Computed values

When a surface Cu atom (bonded to H and 9 Cu; level with the adsorbate-free surface's top heavy atom; one of 2 alike) beside reacted H2 (split into 2 × H (on Cu)) on bare Cu(111) (coverage 1.14 per nm²) is calculated with r²SCAN ΔSCF on r²SCAN+rVV10 geometries (remark: other products may be lower), the BE(Cu 2p3/2) relative to the Fermi edge with single-line experimental calibration is 932.86 eV, the E_B(Cu 2p3/2) − E_B(substrate Cu 2p3/2) is 0.06 eV, the initial-state component of the Cu 2p3/2 binding energy shift with respect to the substrate line is 0.08 eV and the relaxation contribution to the Cu 2p3/2 chemical shift with respect to the substrate peak is -0.02 eV.
When a Zn atom (bonded to 5 O; 2.22 Å from the defect) at interstitial H (charge -1; as a hydroxyl; nearest metals Ga at 2.2 Å, Zn at 2.2 Å, Ga at 2.5 Å, Zn at 2.6 Å and In at 3.1 Å) in amorphous In-Ga-Zn oxide (In:Ga:Zn = 4:2:3) is calculated with LAK on r²SCAN geometries (remark: such values missed their lab check; a learned potential made the glass; metals trap two of the electrons, and in HSE06 such forms are almost never as stable as charge +1; includes a lasting rearrangement of the glass), the C_Q(⁶⁷Zn) is 27.1 MHz.